Formula, Symmetry, Theory, Result
Hf₂GaN, No. 166, r2SCAN, unscreened plasma energy of the conduction electrons 4.70 eV; smallest principal Drude plasma energy ħω_p 4.40 eV; first (lowest) plasmon energy 16.23 eV; plasmonic quality factor −ε_1/ε_2 at 633 nm 0.02; absorptance averaged over the solar spectrum in the opaque limit 43 %; visible light transmittance of a 10 nm film 21 %
TbAu₂In, No. 225, r2SCAN, unscreened plasma energy of the conduction electrons 6.35 eV; first (lowest) plasmon energy 12.36 eV; plasmonic quality factor −ε_1/ε_2 at 633 nm 1.6; absorptance averaged over the solar spectrum in the opaque limit 28 %; visible light transmittance of a 10 nm film 37 %; mean imaginary dielectric constant ε₂ due to interband transitions at wavelengths of 800 to 2500 nm 41
Y2Pt3Ge, R-3m, r2SCAN, unscreened plasma energy of the conduction electrons 4.66 eV; smallest principal Drude plasma energy ħω_p 3.54 eV; first (lowest) plasmon energy 13.43 eV; plasmonic quality factor −ε_1/ε_2 at 633 nm 0.11; absorptance averaged over the solar spectrum in the opaque limit 39 %; visible light transmittance of a 10 nm film 28 %
YSc₃Zn₄, No. 123, r2SCAN, unscreened plasma energy of the conduction electrons 3.97 eV; smallest principal Drude plasma energy ħω_p 3.45 eV; first (lowest) plasmon energy 13.17 eV; absorptance averaged over the solar spectrum in the opaque limit 48 %; visible light transmittance of a 10 nm film 29 %; energy width ΔE of the hyperbolic window 0.00 eV
Ti₃In, No. 139, r2SCAN, unscreened plasma energy of the conduction electrons 2.21 eV; first (lowest) plasmon energy 14.50 eV; plasmonic quality factor −ε_1/ε_2 at 633 nm 0.03; absorptance averaged over the solar spectrum in the opaque limit 43 %; visible light transmittance of a 10 nm film 22 %; mean imaginary dielectric constant ε₂ due to interband transitions at wavelengths of 800 to 2500 nm 35
Pd₈AsS₂, No. 12, r2SCAN, unscreened plasma energy of the conduction electrons 3.06 eV; smallest principal Drude plasma energy ħω_p 2.29 eV; absorptance averaged over the solar spectrum in the opaque limit 45 %; visible light transmittance of a 10 nm film 30 %; energy width ΔE of the hyperbolic window 0.00 eV; mean imaginary dielectric constant ε₂ due to interband transitions at wavelengths of 800 to 2500 nm 36
Nb6InGa, R-3, r2SCAN, unscreened plasma energy of the conduction electrons 3.74 eV; first (lowest) plasmon energy 19.19 eV; plasmonic quality factor −ε_1/ε_2 at 633 nm 0.09; absorptance averaged over the solar spectrum in the opaque limit 37 %; visible light transmittance of a 10 nm film 19 %; energy width ΔE of the hyperbolic window 0.00 eV
Ta₆CrRu, No. 139, r2SCAN, unscreened plasma energy of the conduction electrons 5.75 eV; smallest principal Drude plasma energy ħω_p 4.37 eV; first (lowest) plasmon energy 22.70 eV; plasmonic quality factor −ε_1/ε_2 at 633 nm 0.01; absorptance averaged over the solar spectrum in the opaque limit 37 %; visible light transmittance of a 10 nm film 19 %
Ca3Pd6Ga2, Im-3m, r2SCAN, unscreened plasma energy of the conduction electrons 3.92 eV; first (lowest) plasmon energy 10.53 eV; plasmonic quality factor −ε_1/ε_2 at 633 nm 0.30; absorptance averaged over the solar spectrum in the opaque limit 41 %; visible light transmittance of a 10 nm film 36 %; mean imaginary dielectric constant ε₂ due to interband transitions at wavelengths of 800 to 2500 nm 27
Cu₅Ag, No. 65, r2SCAN, unscreened plasma energy of the conduction electrons 8.81 eV; smallest principal Drude plasma energy ħω_p 8.71 eV; plasmonic quality factor −ε_1/ε_2 at 633 nm 1.4; absorptance averaged over the solar spectrum in the opaque limit 19 %; visible light transmittance of a 10 nm film 42 %; energy width ΔE of the hyperbolic window 0.00 eV
CaCu3S3, R-3, r2SCAN, unscreened plasma energy of the conduction electrons 2.39 eV; smallest principal Drude plasma energy ħω_p 1.51 eV; first (lowest) plasmon energy 1.49 eV; optical transparency window width ΔE above the plasmon 0.46 eV; absorptance averaged over the solar spectrum in the opaque limit 68 %; visible light transmittance of a 10 nm film 86 %
HfGa₂, No. 74, r2SCAN, unscreened plasma energy of the conduction electrons 3.14 eV; smallest principal Drude plasma energy ħω_p 2.93 eV; first (lowest) plasmon energy 15.51 eV; absorptance averaged over the solar spectrum in the opaque limit 43 %; visible light transmittance of a 10 nm film 18 %; energy width ΔE of the hyperbolic window 0.00 eV
Sc₄AsP₃, No. 65, r2SCAN, unscreened plasma energy of the conduction electrons 2.57 eV; first (lowest) plasmon energy 0.65 eV; optical transparency window width ΔE above the plasmon 0.00 eV; absorptance averaged over the solar spectrum in the opaque limit 58 %; visible light transmittance of a 10 nm film 32 %; energy width ΔE of the hyperbolic window 0.00 eV
Ca₄AgAu₅, No. 123, r2SCAN, unscreened plasma energy of the conduction electrons 5.38 eV; smallest principal Drude plasma energy ħω_p 4.72 eV; first (lowest) plasmon energy 10.49 eV; plasmonic quality factor −ε_1/ε_2 at 633 nm 0.81; absorptance averaged over the solar spectrum in the opaque limit 33 %; visible light transmittance of a 10 nm film 43 %
Ba₂AuIn₄Ge₃, No. 115, r2SCAN, unscreened plasma energy of the conduction electrons 3.14 eV; smallest principal Drude plasma energy ħω_p 1.24 eV; first (lowest) plasmon energy 11.16 eV; plasmonic quality factor −ε_1/ε_2 at 633 nm 0.04; absorptance averaged over the solar spectrum in the opaque limit 39 %; visible light transmittance of a 10 nm film 21 %
FeNiGe₄, No. 140, r2SCAN, unscreened plasma energy of the conduction electrons 2.92 eV; first (lowest) plasmon energy 18.55 eV; absorptance averaged over the solar spectrum in the opaque limit 40 %; visible light transmittance of a 10 nm film 17 %; energy width ΔE of the hyperbolic window 0.00 eV; mean imaginary dielectric constant ε₂ due to interband transitions at wavelengths of 800 to 2500 nm 49